Computed values

Q: What does transition-state theory on r2SCAN+rVV10 give for an individual Ir adatom on Ru(0001) at +3% (tensile) in-plane biaxial strain (remark: not checked against measurements)?
A: The rate per path of hopping in the easiest direction (25 °C) is 25 s⁻¹, the rate per path of hopping in the easiest direction (100 °C) is 4200 s⁻¹, the rate per path of hopping in the easiest direction (250 °C) is 1.4e+06 s⁻¹ and the rate per path of hopping in the easiest direction (400 °C) is 3.5e+07 s⁻¹.

Task: estimate the r2SCAN meta-GGA result for an O atom (bonded to 1 In and 2 Ga; 2.66 Å from the defect) at interstitial H (charge -1; as H on metal; nearest metals In at 1.7 Å, Ga at 2.9 Å, In at 2.9 Å, Ga at 3.4 Å and Ga at 3.5 Å) in InGaZnO$_4$ in a low-density amorphous state at 5.53 g/cm³ (remark: such values missed their lab check; a learned potential made the glass; usually not the lowest form at this charge; includes a lasting rearrangement of the glass).
Answer: quadrupole coupling C_Q of ¹⁷O 3.80 MHz and field-gradient asymmetry η 0.40

Q: What does DD-PBE0 on r2SCAN+rVV10 geometries give for perovskite BaTiO3 ((001) film clamped to the lattice of SrMoO3, space group Cm) (remark: not checked against measurements)?
A: The theoretical band gap is 3.53 eV.

Q: What does HSE06+rVV10 on r2SCAN+rVV10 geometries give for one Bi atom on defect-free freestanding single-layer 1T-TiS$_2$ (remark: not checked against measurements; assumes that the spin changes freely)?
A: The barrier to pass through the sheet from where it lands is 3.53 eV.

Q: What does HSE06 hybrid DFT give for the (F$_{i}$ + Ge$_{Si}$) complex in low quartz (SiO$_2$) (charge 0, spin 1/2, about C1 symmetry, nucleus: Si with 4 O at 1.61 to 1.62 Å, 4.29 Å from the atom with the most spin) (remark: HSE06, which gave the structure, may spread the hole too far; the isotropic part lacks core polarization)?
A: The principal ²⁹Si hyperfine value (smallest in size) is 0.66 MHz, the principal ²⁹Si hyperfine value (middle in size) is 1.04 MHz and the principal ²⁹Si hyperfine value (largest in size) is 1.05 MHz.

Task: estimate the ωB97M(2)//PBE0-D3(BJ) result for the gas-phase reaction Rh(iPr-amd)(C2H4)2 → Rh(C2H4)2 + iPr-amd (iPr-amd: N,N'-diisopropylacetamidinato) (remark: not checked against measurements; far from the other functionals).
Answer: bond dissociation enthalpy at 298 K 348.6 kJ/mol

Task: estimate the r2SCAN+rVV10//rev-vdW-DF2 result for loss of a C atom from CHC* to the Mo(110) surface, leaving CH* + C* (remark: not checked against measurements).
Answer: reaction energy (each species adsorbed separately) -0.08 eV

Q: What does rev-vdW-DF2//r2SCAN+rVV10 give for the reaction SiCl3* → SiCl2* + Cl* (decomposition of an adsorbed fragment; the group's Cl moves to a surface Si atom that is two bonds from its site, and its Si atom bonds to a surface Si atom that is two bonds from its site) at the two atoms of one dimer (Si-SiCl3 and Si-Cl) on otherwise clean Si(001)-(2×1) surface (periodic surface cell, 2.36 nm²) (remark: not checked against measurements)?
A: The reaction energy (to the product, at the best site found) is -0.68 eV.

Q: What does DFT-LDA give for rutile TiO2 with 2 Ga for Ti and 1 Mo for Ti in 8 formula units (lowest arrangement found, stress-free, space group Imm2, the ideal rutile cell's axes a ≤ b) (remark: the same calculation in r2SCAN+rVV10 missed its lab check; the cell is polar, so this may be a frozen ferroelectric's response; undoped rutile TiO2 comes out much too soft)?
A: The soft-mode frequency along a is 76 cm-1, the soft-mode frequency along b is 76 cm-1, the soft-mode frequency along c is 131 cm-1, the soft-mode share of the ionic permittivity along a is 0.45, the soft-mode share of the ionic permittivity along b is 0.45 and the soft-mode share of the ionic permittivity along c is 0.39.

Task: estimate the r2SCAN+rVV10 result for a surface O atom (bonded to 2 H and Hf; donating an H bond to F, donating an H bond to O; 1.2 Å below the adsorbate-free surface's top heavy atom) beside intact adsorbed BF3 on amorphous HfO$_2$ surface at a coverage of 6.7 OH per nm² (adsorbate coverage of 0.84 per nm²) (remark: one small patch, and a learned potential made the glass; a bond of the surface opens).
Answer: shortest bond length O-H 0.98 Å, longest bond length O-H 1.02 Å, bond length O-Hf 2.16 Å, hydrogen-bond length from H to its acceptor (donated to O) 1.57 Å and hydrogen-bond length from H to its acceptor (donated to F) 1.70 Å

Q: What does r2SCAN+rVV10 give for a full inhibitor layer of CF3COOH (bound by CF3COOH → C2O2F3* + ½ H2) on clean TiN(100) surface (lateral cell area 1.78 nm², 5.6 molecules per square nanometre)?
A: The work function is 5.72 eV.

Task: estimate the DD-RSH-CAM result for As$_{S}$ in wurtzite CdS (remark: this method missed its lab check on levels).
Answer: emission width at 300 K (electron capture at charge 0) 0.39 eV

Q: What does one-shot HSE06 on r2SCAN+rVV10 orbitals and geometries give for the 6-cation-layer rutile (P42/mnm) SnO$_2$(101) slab in vacuum (NH substituted for O on both faces, 1 per face per 27 Å² cell) (remark: not checked against measurements)?
A: The surface energy (mean of both faces, relative to the crystal and free NH3 and H2O at 0 K) is 1.89 J/m2, the energy relative to the bulk rutile (P42/mnm) phase and free NH3 and H2O at 0 K is 534.2 meV per cation and the energy change from the bare film (per O replaced by NH, taking up NH3 and giving off H2O, negative if favorable) is 0.422 eV.

Task: estimate the HSE06 (partly with r2SCAN force constants) + T-matrix result for Zn$_{Al}$ in alpha-Al$_2$O$_3$ (q = -1) (remark: not checked against measurements; the defect's scattering is probably a little low; a weak resonance can come from the cell's size).
Answer: resonant phonon-scattering frequency 4.5 THz

Q: What does r2SCAN meta-GGA give for Cu on Ti's site in amorphous TiN (mean over sites) (remark: not checked against measurements; a learned potential made the glass; sites were chosen for an easy hop of the host's atom)?
A: The binding energy to a neighbouring Ti vacancy (positive if they attract) is -0.24 eV.

Q: What does r2SCAN meta-GGA give for Ag segregated at the Σ5 (310)[001] symmetric tilt grain boundary in fcc Cu (solute swapped for a Cu atom 2.7 Å from the plane of the boundary, one per 0.81 nm² of boundary area) (remark: this method missed its lab check)?
A: The segregation energy from a substitutional site in bulk Cu (negative if bound) is -0.07 eV.

Q: What does HSE06 on r2SCAN geometries give for an In atom (bonded to 6 O; 3.38 Å from the defect) at interstitial H (charge -1; as H on metal; nearest metals Ga at 1.7 Å, In at 1.7 Å, Ga at 2.6 Å, In at 2.9 Å and In at 3.4 Å) in a-InGaO (In:Ga = 3:1) (remark: such values missed their lab check, which had only other elements; a learned potential made the glass; usually not the lowest form at this charge; includes a lasting rearrangement of the glass; the sign means little, as η is near 1)?
A: The quadrupole coupling C_Q of ¹¹⁵In is -101 MHz.

Q: What does transition-state theory on r2SCAN+rVV10 give for Mo(CO)6 adsorbed on a full inhibitor layer of trichloro(propyl)silane (bound by Si(nPr)Cl3 + H* → SiC3H7Cl2* + HCl; 2.6 per nm²), less one molecule per cell, on amorphous Si$_3$N$_4$ with 4.3 NH$_2$ and 4.3 NH per 100 Å² of surface (1.16 nm² slab cell, gas phase at 10 Pa) (remark: not checked against measurements; one patch of a glass that a learned potential made; the slab has a lower form; with estimated vibrations)?
A: The log10 of the equilibrium fractional coverage by the intact molecule, ignoring reactions (250 °C) is -8.3.

Q: What does DD-PBE0 give for interstitial H in amorphous Ga2O3 (mean over samples, Fermi level at the conduction band minimum, against ½H2) (remark: a learned potential made the glass; not checked against measurements)?
A: The formation energy at the most stable site (charge +1) is 0.30 eV and the formation energy at the most stable site (charge -1, counting only the hydride at -1) is -0.43 eV.

Task: estimate the r2SCAN-D4/SMD//B3LYP-D4 result for the aqueous In–P oxidation reaction between H$_2$O$_2$ and the InCl$_2$(H$_2$O)–PH$_2$ molecular cluster model of InP (multistep oxidation in 1 M etchant with 3 extra explicit solvent waters) (remark: this method missed its lab check; includes the metal's uptake of water; the metal may hold too few waters).
Answer: Gibbs energy of the reactant complex relative to the separated reactants (25 °C) 7.9 kJ/mol, Gibbs energy of the first transition state relative to the separated reactants (H transfer, 25 °C) 68.8 kJ/mol, Gibbs energy of the first intermediate relative to the separated reactants (with the bond whole and no new group other than water on the metal, 25 °C) 22.8 kJ/mol, Gibbs energy of the second transition state relative to the separated reactants (In-O forms and H transfer, 25 °C) 66.6 kJ/mol, Gibbs energy of the second intermediate relative to the separated reactants (with the bond whole and a new group other than water on the metal, 25 °C) 16.3 kJ/mol and Gibbs energy of the third transition state relative to the separated reactants (P-O forms, In-P breaks and O-O breaks, 25 °C) 54.0 kJ/mol

Task: estimate the r2SCAN meta-GGA result for an O atom (bonded to 4 In at 2.10 to 2.18 Å) in a-InZnO (In:Zn = 1:1) (pristine, quenched model 2) (remark: such values missed their lab check; a learned potential made the glass; the sign means little, as η is near 1).
Answer: quadrupole coupling C_Q of ¹⁷O 1.49 MHz and field-gradient asymmetry η 0.91

Q: What does harmonic transition-state theory on rev-vdW-DF2 give for CCHCHC* decomposition to CHCHC* and C* over Si/Ti-terminated TiSi$_2$(131) (C54 phase, a < b < c) (remark: this method missed its lab check on barriers; the saddle has no imaginary mode on a rigid slab; the barrier may be too low, as DFT didn't follow the whole path)?
A: The log10 of the forward rate constant in s⁻¹ (200 °C) is -3.3, the log10 of the forward rate constant in s⁻¹ (300 °C) is -0.4 and the log10 of the forward rate constant in s⁻¹ (400 °C) is 1.6.

Q: What does ωB97M-V//r2SCAN+rVV10 give for the reaction Hf* + 4 F* + SiBr4(g) → Hf vacancy + HfF3Br(g) + SiFBr3(g) at a top Hf atom (originally bonded to 6 F) on glassy HfF$_4$ (1.39 nm^2 surface supercell) (remark: r2SCAN+rVV10 missed its lab check on which materials etch; one site of one small amorphous model)?
A: The overall reaction energy per atom removed is 2.69 eV.

Q: What does HSE06 + transition-state theory with r2SCAN prefactors give for oxygen vacancy in amorphous mixed In–Zn oxide, metal ratio In:Zn = 1:3 (model 4 (153 atoms/cell)) (remark: a learned potential made the glass; not checked against measurements)?
A: The activation energy of the defect's diffusivity (charge +2, 100 to 400 °C) is 1.11 eV and the log10 of the diffusivity's Arrhenius prefactor in cm²/s (charge +2, 100 to 400 °C) is -3.1.